Simulation summary

According to HSE, C on O's site in alpha-Al2O3 in R-3c (charge 0, spin 1, about C2 symmetry, nucleus: Al with 5 O at 1.83 to 2.06 Å and 1 C at 2.09 Å, 2.09 Å from the atom with the most spin, mean of 2 alike) has a ∫(ρ↑ − ρ↓) dV over the atom's Voronoi cell of 0.064 electrons, a s-orbital spin population in the atom's PAW sphere of 0.009 electrons, a p-projected spin magnetization within the atom's PAW sphere of 0.021 electrons and an integrated d spin density inside the atomic PAW sphere of 0.014 electrons.
According to PBEsol on HSE06 geometries, La on the Hf site in monoclinic HfO2 in P21/c, #14 (charge 0, spin 1/2, about C1 symmetry, nucleus: Hf with 7 O at 2.03 to 2.22 Å, 3.12 Å from the atom with the most spin) has a ∫(ρ↑ − ρ↓) dV over the atom's Voronoi cell of -0.003 electrons.
At the HSE level, the F interstitial next to a substitutional Zn atom in diamond cubic Si in Fd-3m, #227 (charge 0, spin 1/2, about Cs symmetry, nucleus: Si with 3 Si at 2.32 to 2.34 Å and 1 Zn at 2.51 Å, with the most spin) shows a ∫(ρ↑ − ρ↓) dV over the atom's Voronoi cell of 0.331 electrons, a s-orbital spin population in the atom's PAW sphere of 0.013 electrons, a p-projected spin magnetization within the atom's PAW sphere of 0.137 electrons and an integrated d spin density inside the atomic PAW sphere of 0.002 electrons.
According to HSE, P on the Si site next to P on the Si site in β-Si3N4 (charge +1, spin 1/2, about C1 symmetry, nucleus: Si with 4 N at 1.73 to 1.76 Å, 2.94 Å from the atom with the most spin) (remark: this charge is never the stable one) has a ∫(ρ↑ − ρ↓) dV over the atom's Voronoi cell of 0.004 electrons, a s-orbital spin population in the atom's PAW sphere of 0.002 electrons, a p-projected spin magnetization within the atom's PAW sphere of 0.001 electrons and an integrated d spin density inside the atomic PAW sphere of 0.001 electrons.
According to DD-PBE0 on HSE06 geometries, F on the C site in 4H-SiC in P63mc, #186 (4H polytype, charge +2, spin 1/2, on the quasi-cubic site of C, about Cs symmetry, nucleus: Si with 4 C at 1.88 to 1.92 Å, 2.9 Å from the atom with the most spin, mean of 2 alike) (remark: this charge is never the stable one) has a ∫(ρ↑ − ρ↓) dV over the atom's Voronoi cell of 0.010 electrons.
According to HSE, a vacancy on the N sublattice in sinoite (Si2N2O) (charge +2, spin 1/2, about C1 symmetry, nucleus: Si with 1 O at 1.62 Å and 3 N at 1.71 to 1.75 Å, 2.91 Å from the atom with the most spin) (remark: this charge is never the stable one) has a ∫(ρ↑ − ρ↓) dV over the atom's Voronoi cell of 0.006 electrons, a s-orbital spin population in the atom's PAW sphere of 0.001 electrons, a p-projected spin magnetization within the atom's PAW sphere of 0.003 electrons and an integrated d spin density inside the atomic PAW sphere of 0.001 electrons.
At the DD-PBE0 on HSE06 geometries level, P on Si's site next to interstitial H in zinc-blende SiGe in F-43m (an ordered alloy, charge +1, spin 1/2, about C3v symmetry, nucleus: Ge with 4 Si at 2.39 to 2.40 Å, 8.27 Å from the atom with the most spin, mean of 3 alike) (remark: this charge is never the stable one) shows a ∫(ρ↑ − ρ↓) dV over the atom's Voronoi cell of 0.007 electrons.
At the PBEsol on HSE06 geometries level, P on the O site in α-quartz SiO2 in P3221, #154 (charge 0, spin 1/2, about C1 symmetry, nucleus: Si with 3 O at 1.61 to 1.62 Å and 1 P at 2.17 Å, 2.17 Å from the atom with the most spin, mean of 2 alike) shows a ∫(ρ↑ − ρ↓) dV over the atom's Voronoi cell of 0.023 electrons.
At the PBEsol on HSE06 geometries level, a vacancy of In in zinc-blende InP in F-43m (charge 0, spin 1/2, about Cs symmetry, nucleus: In with 3 P at 2.59 to 2.60 Å, with the most spin) (remark: a lower, rearranged state exists; the state is in doubt) shows a ∫(ρ↑ − ρ↓) dV over the atom's Voronoi cell of 0.295 electrons.